{"compound": "O-covered Ag(111) at a coverage of 27.8 O atoms/nm², starting from the clean surface", "system": "0.86 nm² cell", "method": "r2SCAN+rVV10", "remark": "a rebuilt layer, which a real surface needn't reach; from a provisional projection; the slab may be too thin", "mean ICOHP in the starting surface of the silver–silver back bonds that remain intact, surface Ag subsequently bonded to 2 added O [eV]": -0.60, "bond-averaged ICOHP for intact back bonds from surface Ag with 2 added O to neighboring Ag, after modification [eV]": -0.36}